r2SCAN+rVV10 + transition-state theory with a kT/h prefactor predicts that a near-interfacial As-centered dangling bond in Al2O3-on-In0.5Ga0.5As(110) (back-bond atoms: 2 Ga, 1 In) (1.0 Å into the In0.5Ga0.5As from interface 1, the upper (110) face of In0.5Ga0.5As against Al2O3, total charge 0, reaction: among the atoms of As• + HF, a step that breaks As-H and forms As-H) (remark: one path at one site in one model; a more direct path may be much lower; not checked against measurements) has a log10 k_r (s⁻¹, ZPE-corrected, T = 125 °C) of -14.4 and a log10 k_r (s⁻¹, ZPE-corrected, T = 400 °C) of -3.0.

RPBE + transition-state theory with a kT/h prefactor gives an O vacancy near the interface of SiO2 on Si0.5Ge0.5(001) strained to Si (5.7 Å into the amorphous SiO2 from interface 1, total charge 0, reaction: Si-Si + HF → Si-F + H-Si) (remark: one path at one site in one model; not checked against measurements) a log10 k_r (s⁻¹, ZPE-corrected, T = 125 °C) of -24.2 and a log10 k_r (s⁻¹, ZPE-corrected, T = 400 °C) of -8.8.

r2SCAN+rVV10 + transition-state theory with a kT/h prefactor gives an As dangling bond on an As–As pair whose other back-bonds go to two Ga, near the Al2O3/As-terminated GaAs(001) interface (1.2 Å into the GaAs from interface 1, the upper As-terminated (001) face of GaAs against Al2O3, total charge 0, reaction: among the atoms of As• + HCl, a step that breaks Cl-H and forms As-H) (remark: one path at one site in one model; a more direct path may be much lower; not checked against measurements) a log10 k_r (s⁻¹, ZPE-corrected, T = 125 °C) of -9.4 and a log10 k_r (s⁻¹, ZPE-corrected, T = 400 °C) of -0.1.

HISS + transition-state theory with a kT/h prefactor predicts that V_O near the a-SiO2/β-Ga2O3(-201) interface (0.9 Å into the β-Ga2O3 from interface 2, total charge +1, reaction: H in the O vacancy → the vacancy + H on a nearby anion) (remark: one path at one site in one model; the products have a lower arrangement; not checked against measurements) has a log10 k_r (s⁻¹, ZPE-corrected, T = 125 °C) of 7.9 and a log10 k_r (s⁻¹, ZPE-corrected, T = 400 °C) of 10.2.